Simulation summary

- InP in F-43m, Ge on In's site at the In core of the perfect 60° dislocation, Burgers vector 1/2⟨110⟩, line along ⟨110⟩, glide plane (111), core structure: glide set, with a 5/7 ring and a single period, one defect per 16.7 Å of line: HSE06 on r2SCAN geometries (remark: not checked against measurements) stable q (core site, E_F − E_V = E_g/2) 1 e, most stable charge state in the bulk with the Fermi level at mid-gap 1 e
- Rh atom inserted into amorphous Sc2O3, Fermi level at mid-gap: HSE06 on r2SCAN geometries (remark: not checked against measurements; a learned potential made the glass) preferred charge state 1 e
- interstitial W in a-Si:H with 10 at.% H, Fermi level at mid-gap: HSE06 on r2SCAN geometries (remark: not checked against measurements; a learned potential made the glass; no lower charge was tried) preferred charge state 0.00 e
- interstitial In atom in a-SiOₓ (x = 1.75), Fermi level at mid-gap: HSE06 on r2SCAN geometries (remark: not checked against measurements; the glass is a bond-switching model) preferred charge state 1 e